Simulation summary

B2 TiTc
functional: r²SCAN
ω_log (r2SCAN): 21.7 meV
London magnetic penetration depth of the defect-free crystal from r2SCAN: 31 nm
intrinsic coherence length ξ_0 from r²SCAN: 707 nm
relative width of the superconducting gap distribution on the Fermi surface (r2SCAN functional): 41 %
twice the first moment of the Eliashberg function α²F(ω) in r2SCAN: 262 meV²
thermodynamic critical field H_c at 0 K: 12 mT

tetragonal Rh3Be2 (I4/mmm, no. 139)
functional: r²SCAN
ω_log (r2SCAN): 20.9 meV
London magnetic penetration depth of the defect-free crystal: 36 nm
intrinsic coherence length ξ_0 from r²SCAN: 239 nm
relative width of the superconducting gap distribution on the Fermi surface (r2SCAN functional): 76 %
twice the first moment of the Eliashberg function α²F(ω) in r2SCAN: 320 meV²

cubic TcBe2 (Fd-3m, no. 227)
functional: r²SCAN
ω_log (r2SCAN): 28.0 meV
London magnetic penetration depth of the defect-free crystal from r2SCAN: 40 nm
intrinsic coherence length ξ_0 from r²SCAN: 294 nm
relative width of the superconducting gap distribution on the Fermi surface (r2SCAN functional): 26 %
twice the first moment of the Eliashberg function α²F(ω) in r2SCAN: 600 meV²

rhombohedral Ag5Ge (R32, no. 155)
functional: r²SCAN
ω_log (r2SCAN): 9.0 meV
London magnetic penetration depth of the defect-free crystal from r2SCAN: 41 nm
intrinsic coherence length ξ_0 from r²SCAN: 678 nm
relative width of the superconducting gap distribution on the Fermi surface (r2SCAN functional): 44 %
twice the first moment of the Eliashberg function α²F(ω) in r2SCAN: 65 meV²

tetragonal CeIrPt4Si (P4/mmm, no. 123)
functional: r²SCAN
ω_log (r2SCAN): 12.4 meV
λ⟨ω²⟩: 53 meV²

LiN (Immm)
functional: r²SCAN
ω_log (r2SCAN): 36.3 meV
twice the first moment of the Eliashberg function α²F(ω) in r2SCAN: 747 meV²

tetragonal LaNb3Pb (P4/nmm, no. 129)
functional: r²SCAN
ω_log (r2SCAN): 11.4 meV
London magnetic penetration depth of the defect-free crystal from r2SCAN: 94 nm
intrinsic coherence length ξ_0 from r²SCAN: 40 nm
relative width of the superconducting gap distribution on the Fermi surface (r2SCAN functional): 55 %
twice the first moment of the Eliashberg function α²F(ω) in r2SCAN: 161 meV²
defect-free depairing current density j_dp: 28 MA/cm²

tetragonal TaNb2Ge (P42/mmc, no. 131)
functional: r²SCAN
ω_log (r2SCAN): 14.2 meV
London magnetic penetration depth of the defect-free crystal from r2SCAN: 83 nm
intrinsic coherence length ξ_0 from r²SCAN: 8 nm
relative width of the superconducting gap distribution on the Fermi surface (r2SCAN functional): 39 %
twice the first moment of the Eliashberg function α²F(ω) in r2SCAN: 403 meV²

Li3Al2 (R-3m)
functional: r²SCAN
ω_log (r2SCAN): 25.3 meV
twice the first moment of the Eliashberg function α²F(ω) in r2SCAN: 259 meV²

Hf3Zr3RuIn2 (P-62m)
functional: r²SCAN
ω_log (r2SCAN): 10.4 meV
London magnetic penetration depth of the defect-free crystal from r2SCAN: 83 nm
clean-limit coherence length: 36 nm
relative width of the superconducting gap distribution on the Fermi surface (r2SCAN functional): 34 %
twice the first moment of the Eliashberg function α²F(ω) in r2SCAN: 139 meV²

tetragonal KRh2As2 (I4/mmm, no. 139)
functional: r²SCAN
ω_log (r2SCAN): 15.0 meV
twice the first moment of the Eliashberg function α²F(ω) in r2SCAN: 84 meV²

hexagonal YPdIn (P-62m, no. 189)
functional: r²SCAN
ω_log (r2SCAN): 11.3 meV
London magnetic penetration depth of the defect-free crystal from r2SCAN: 69 nm
clean-limit coherence length: 70 nm
relative width of the superconducting gap distribution on the Fermi surface (r2SCAN functional): 39 %
twice the first moment of the Eliashberg function α²F(ω) in r2SCAN: 133 meV²

RaBaPt (R3m)
functional: r²SCAN
ω_log (r2SCAN): 5.6 meV
twice the first moment of the Eliashberg function α²F(ω) in r2SCAN: 7 meV²

cubic CuGaAl (F-43m, no. 216)
functional: r²SCAN
ω_log (r2SCAN): 19.7 meV
twice the first moment of the Eliashberg function α²F(ω) in r2SCAN: 184 meV²

rhombohedral Sc2Zr2MoTc7 (R3m, no. 160)
functional: r²SCAN
ω_log (r2SCAN): 14.8 meV
London magnetic penetration depth of the defect-free crystal from r2SCAN: 66 nm
intrinsic coherence length ξ_0 from r²SCAN: 14 nm
relative width of the superconducting gap distribution on the Fermi surface (r2SCAN functional): 31 %
twice the first moment of the Eliashberg function α²F(ω) in r2SCAN: 367 meV²
defect-free depairing current density j_dp: 160 MA/cm²

tetragonal MgHg2 (I4/mmm, no. 139)
functional: r²SCAN
ω_log (r2SCAN): 5.1 meV
London magnetic penetration depth of the defect-free crystal from r2SCAN: 36 nm
intrinsic coherence length ξ_0 from r²SCAN: 1121 nm
relative width of the superconducting gap distribution on the Fermi surface (r2SCAN functional): 57 %
twice the first moment of the Eliashberg function α²F(ω) in r2SCAN: 49 meV²
thermodynamic critical field H_c at 0 K: 6 mT

BiPdSe (P213)
functional: r²SCAN
ω_log (r2SCAN): 12.3 meV
London magnetic penetration depth of the defect-free crystal from r2SCAN: 82 nm
intrinsic coherence length ξ_0 from r²SCAN: 1801 nm
twice the first moment of the Eliashberg function α²F(ω) in r2SCAN: 86 meV²

Li2MgGa (F-43m)
functional: r²SCAN
ω_log (r2SCAN): 17.3 meV
London magnetic penetration depth of the defect-free crystal from r2SCAN: 36 nm
intrinsic coherence length ξ_0 from r²SCAN: 8309 nm
twice the first moment of the Eliashberg function α²F(ω) in r2SCAN: 221 meV²

cubic CuBe (Pm-3m, no. 221)
functional: r²SCAN
ω_log (r2SCAN): 29.3 meV
twice the first moment of the Eliashberg function α²F(ω) in r2SCAN: 496 meV²

rock-salt HfN (Fm-3m, no. 225)
functional: r²SCAN
ω_log (r2SCAN): 22.3 meV
London magnetic penetration depth of the defect-free crystal from r2SCAN: 30 nm
intrinsic coherence length ξ_0 from r²SCAN: 57 nm
relative width of the superconducting gap distribution on the Fermi surface (r2SCAN functional): 51 %
twice the first moment of the Eliashberg function α²F(ω) in r2SCAN: 1196 meV²

hexagonal CaBeSi (P-6m2, no. 187)
functional: r²SCAN
ω_log (r2SCAN): 29.7 meV
London magnetic penetration depth of the defect-free crystal from r2SCAN: 69 nm
intrinsic coherence length ξ_0 from r²SCAN: 1036 nm
relative width of the superconducting gap distribution on the Fermi surface (r2SCAN functional): 104 %
twice the first moment of the Eliashberg function α²F(ω) in r2SCAN: 595 meV²

cubic CaRh2 (Fd-3m, no. 227)
functional: r²SCAN
ω_log (r2SCAN): 11.0 meV
London magnetic penetration depth of the defect-free crystal from r2SCAN: 68 nm
intrinsic coherence length ξ_0 from r²SCAN: 8 nm
relative width of the superconducting gap distribution on the Fermi surface (r2SCAN functional): 19 %
twice the first moment of the Eliashberg function α²F(ω) in r2SCAN: 259 meV²

trigonal AgCdAl8 (P3m1, no. 156)
functional: r²SCAN
ω_log (r2SCAN): 21.3 meV
London magnetic penetration depth of the defect-free crystal from r2SCAN: 30 nm
intrinsic coherence length ξ_0 from r²SCAN: 2067 nm
twice the first moment of the Eliashberg function α²F(ω) in r2SCAN: 307 meV²

LuThNH3 (P3m1)
functional: r²SCAN
ω_log (r2SCAN): 15.7 meV
London magnetic penetration depth of the defect-free crystal: 88 nm
intrinsic coherence length ξ_0 from r²SCAN: 7 nm
relative width of the superconducting gap distribution on the Fermi surface (r2SCAN functional): 21 %
twice the first moment of the Eliashberg function α²F(ω) in r2SCAN: 2550 meV²